Calculated properties

DFT (PBEsol) predicts that Re incorporated on the Zr sublattice (4-fold site) in Zr<sub>3</sub>GeO<sub>8</sub> [I-42m, #121] (16.7% Re) (remark: doubtful: differences from other cells or methods may come from unequal k-meshes, smearings or other settings) has a maximum spin magnetic moment on a single atom of 1.545 μ_B.

hybrid DFT (HSE06) gives the (001) surface of PbPo [Fm-3m] (6.6 Å film) a surface formation energy of 0.10 J m-2.

MS-B86bl predicts that the (11-20) facet of BaRh<sub>2</sub>Zn [R3m, #160] (10.9 Å film) has a DOS within ~0.2 eV of E<sub>F</sub> of 1.040 states/eV per atom.

DFT (PBEsol) predicts that the (110) surface of Fe4Pt4Ni [I4/mmm] (11.4 Å film) has a total magnetic moment per atom of 1.54 Bohr magnetons per atom.

DFT (r2SCAN) predicts that MgH<sub>2</sub>OCl<sub>2</sub> [Pnma, #62] has a calculated direct gap E<sub>g</sub>,dir of 6.332 eV.

optB88-vdW predicts that a 2D sheet of AsS<sub>2</sub> [C2, #5] (1 layer) has a calculated direct gap E<sub>g</sub>,dir of 2.522 eV.

hybrid DFT (HSE06) gives Cu<sub>3</sub>InTiSe<sub>4</sub> [P-43m, #215] a calculated VBM–CBM gap of 2.13 eV.

TASK gives Pb incorporated on the Bi sublattice in TlCu<sub>2</sub>BiCl<sub>6</sub> [R-3, #148] (1 in 4) a net μ<sub>spin</sub> per cell of 1 μ_B and a maximum spin magnetic moment on a single atom of 0.120 μ_B.

hybrid DFT (HSE06) predicts that Ca<sub>2</sub>MgCo<sub>2</sub> [C2/m, #12] has a DOS within ~0.4 eV of E<sub>F</sub> of 0.492 states/eV per atom, a DOS spin polarization near E<sub>F</sub> of -19.88 % and a maximum spin magnetic moment on a single atom of 1.968 μ_B.

hybrid DFT (HSE06) gives Au<sub>2</sub>Ag<sub>2</sub>Ga [C2/c, #15] a calculated VBM–CBM gap of 0.00 eV.

r2SCAN-L predicts that a neutral Si monovacancy in HfSn<sub>2</sub>SiO<sub>8</sub> [I-4m2, #119] (48-atom cell, from the pure elements) (remark: doubtful: it includes the strain energy of another functional's geometry) has a formation enthalpy of 12.67 eV.

DFT (PBEsol) gives La<sub>3</sub>Pt<sub>4</sub>Ge<sub>2</sub> [C2/m, #12] a minimum interatomic distance of 2.453 angstrom.